Computed values

PBE predicts that a neutral Ni vacancy in Ni2Fe3 [C2/m] (30-atom supercell) has a mean radial shift ⟨Δr⟩ of the defect's first neighbours (negative if inward) of -0.022 Å and a largest atomic shift in the host crystal of 0.045 Å.
SevenNet-l3i5 (machine-learned potential) gives WHfC [P3m1] an elastic stiffness constant C44 of 88.87 GPa, a polycrystalline Poisson's ratio ν (Hill average) of 0.346, a polycrystalline longitudinal elastic wave velocity vl of 4.944 km/s, a vt (polycrystal) of 2.397 km/s and an elastic Debye temperature θD of 331.4 K.
PBEsol predicts that a neutral Ag vacancy in Al2CuAg [Pmmm] (32-atom supercell) has a DOS near EF (about ±0.4 eV) of 0.306 states/eV per atom.
r2SCAN gives the ZnPdSc (100) surface [Cmcm] (6.4 Å thick) a calculated VBM–CBM gap of 0.00 eV.
PBE gives the B2 CoHf (110) surface [Pm-3m] (6.7 Å thick) a surface energy of 1.74 J m-2.
LDA gives a neutral Si vacancy (next to 3 Si and 1 Sn) in Si3Ge2Sn [P3m1] (24-atom supercell) a DOS near EF (about ±0.4 eV) of 0.274 states/eV per atom.
LDA predicts that GaIn3Sb4 [P-43m] has a calculated VBM–CBM gap of 0.00 eV.
MACE-MPA-0+D3(BJ) (machine-learned potential) gives Zr3HfSr4O12 [P4/m] a volume of 14.0 A^3/atom.